Calculated properties

formula, space group, system, method, remark, result
Na2ScO6I, R-3, "(11-20) surface, 5.5 Å film", HISS, -, ionization energy 7.16 eV
CuAl2-type Ta2Ni, -, "Ga_Ni defect, 1 in 8", SevenNet-l3i5 (machine-learned potential), -, substitutional energy 0.47 eV
RuPd2O6, P-31m, -, r2SCAN+rVV10, -, net spin moment 0.22 μB per atom
neptunium diarsenide, P4/nmm, "V_Np⁰ defect, 24-atom cell", AM05, doubtful, net μ_spin per cell 18.61 μB